Simulation summary

HISS predicts that the (100) surface plane of MnFe$_{3}$Co [#44] (3.6 Å film) (remark: doubtful) has a work function of 3.56 eV.
r²SCAN+SOC gives the (10-11) surface plane of Mg$_{2}$LaAs$_{2}$ [#164] (10.0 Å film) a work function of 4.40 eV.
mBEEF predicts that a (010)-oriented film of TaPt$_{2}$Si$_{3}$ (about 9 Å thick (on the ordered crystal's own axes), with Hf for the outermost Ta) has a work function of 3.96 eV.
HSE03 predicts that a (010) film of AuAsTe (about 8 Å thick (on the ordered crystal's own axes)) has a work function of 4.58 eV.
GGA-PBEsol predicts that the (111) surface plane of L12 CrPt$_{3}$ (8.9 Å film) has a work function of 5.45 eV.
OFR2 gives a Ta substitutional on Mo ($\mathrm{Ta_{Mo}}$) (site 3 of 3) in a sheet of W$_{2}$Mo$_{3}$Se$_{10}$ (11.1% Ta) a work function of 5.35 eV.
r²SCAN gives the (001) surface plane of LuB$_{12}$ (lutetium dodecaboride) [#225] (11.1 Å film) a work function of 5.46 eV. In the lab, LuB12 (phase not stated) shows a work function of 4.3 eV (compact sample, effective value at 1900 K, thermionic emission).
GGA-PBEsol gives the (001) surface of MnCo2 [Cmcm] (3.9 Å film) a work function of 5.24 eV.
r²SCAN gives the (100) surface of HfZrCN [I-4m2] (6.9 Å film) a work function of 2.78 eV.
GGA-PBEsol gives a (110) film of MgAuIn (about 9 Å thick, with Cu for the outermost Au) a work function of 3.97 eV.
GGA-PBEsol predicts that the (11-20) surface plane of Ca$_{4}$Mg$_{3}$ [#148] (14.9 Å film) has a work function of 2.88 eV.
GGA-PBEsol gives the (100) surface of Ti4N3 [I4/mmm] (4.2 Å film) a work function of 3.02 eV.
AM05 gives the (010) surface plane of CaLaO$_{4}$ [#8] (4.0 Å film) a work function of 4.22 eV.
rMS-RPBEl predicts that the (11-20) surface of In2Se [P-3m1] (8.1 Å film) has a work function of 3.76 eV.
GGA-PBEsol predicts that the (001) surface of ZrCoGa2 [Cmcm] (9.5 Å film) has a work function of 4.27 eV.
HSE predicts that the (11-20) surface plane of AgAl$_{6}$ [#166] (7.2 Å film) has a work function of 4.03 eV.
r²SCAN gives the (010) surface plane of Ag$_{2}$Al [#11] (10.4 Å film) a work function of 4.11 eV.
HSE gives the (10-10) surface plane of Nb (niobium) [#194] (14.1 Å film) a work function of 3.85 eV. Measurements on Nb (Im-3m) find a work function of 4.19 eV (thermionic emission).
HSE12 predicts that the (100) surface of WRu3 [I4/mmm] (9.5 Å film) has a work function of 4.66 eV.
BEEF-vdW predicts that the (111) surface plane of Mg$_{6}$Si$_{2}$N [#225] (14.6 Å film) has a work function of 4.04 eV.
WC gives the (111) surface plane of MoCr [#227] (13.8 Å film) a work function of 4.01 eV.
r²SCAN gives the (11-20) surface plane of HfTi$_{3}$Bi$_{2}$P$_{2}$ [#156] (3.7 Å film) a work function of 4.58 eV.
r²SCAN gives the (10-10) surface plane of Ca$_{2}$LaGa$_{6}$ [#191] (12.7 Å film) a work function of 4.10 eV.
r²SCAN+rVV10 predicts that the (010) surface of Zr5TiZn6 [Cmmm] (13.8 Å film) has a work function of 4.01 eV.